At the r2SCAN+rVV10 level, Br3 Cs1 Hg1 (Pm-3m, no. 221) shows an absorptive part of the interband relative permittivity at 0.5 eV of 0.02, an absorptive part of the interband relative permittivity at 0.75 eV of 0.07, an absorptive part of the interband relative permittivity at 1 eV of 0.27, an absorptive part of the interband relative permittivity at 1.25 eV of 1.5, an absorptive part of the interband relative permittivity at 1.5 eV of 1.5 and an absorptive part of the interband relative permittivity at 2 eV of 1.5.
According to DFT (r2SCAN), Ba1 Cs3 O8 P2 (C2/m, no. 12) has a mh* at 4° from [101] of 2.6 m_0, a mh* at 12° from [10−1] of 23 m_0 and a b-axis hole effective mass of 37 m_0.